Crystal & Space group & Theory & ΔE$_f$ [eV/atom] & experiment \\
\hline
LiTiO(PO4) & Pnma & r²SCAN+U & -2.9 & - \\
AcVO$_3$ & #221 & r2SCAN & -3.3 & - \\
Zr3Si2 & P4/mbm & r2SCAN & -0.9 & formation enthalpy -92 kcal/mol (tetragonal) \\
Ba$_3$Y$_2$O$_6$ & #139 & r2SCAN & -3.2 & - \\
Dy$_2$ZrN$_3$ & #164 & r2SCAN & -2.0 & - \\
Nb$_2$ReB$_2$ & #127 & r2SCAN & -0.7 & - \\
NaMnCl$_4$ & #15 & r²SCAN+rVV10 & -1.6 & - \\
Y$_2$Te$_2$Se & #164 & HSE06+D3 & -1.7 & - \\
chalcopyrite CdGeAs2 & I-42d & r²SCAN+rVV10 & -0.1 & formation enthalpy -64.8 kJ/mol \\
Mg$_2$SeS & #166 & r2SCAN & -1.6 & - \\
α-Zn$_2$V$_2$O$_7$ & - & r2SCAN & -2.2 & - \\
CaPb$_3$ & #221 & r2SCAN & -0.4 & - \\
Cu$_2$Zn$_3$(PO$_4$)$_4$ & #1 & r²SCAN+U & -1.9 & - \\
HfGeTe$_3$ & #62 & HSE06+D3 & -0.6 & - \\
LiCdBO$_3$ & #2 & r²SCANh & -2.2 & - \\
TbCoC & #131 & r2SCAN & -0.4 & - \\
Rb$_2$O$_2$ & #71 & r²SCAN+rVV10 & -1.2 & formation enthalpy -472 kJ/mol (298 K) \\
Mn$_2$Co$_4$GaGe & #123 & r2SCAN & -0.3 & - \\
Ba$_2$Sr$_3$Nb$_{10}$O$_{30}$ & #1 & r2SCAN & -3.1 & - \\
fcc Ga & - & PBEsol & 0.0 & - \\
Au$_4$Tl$_2$Sb & #2 & r2SCAN & -0.1 & - \\
RbBrO$_3$ & #160 & r2SCAN & -0.7 & formation enthalpy -367.27 kJ/mol (298 K) \\
AgCuVO4 & Pnma & r2SCAN & -1.5 & - \\
Tl$_2$Cr$_3$Te$_6$ & #12 & r2SCAN & -0.4 & - \\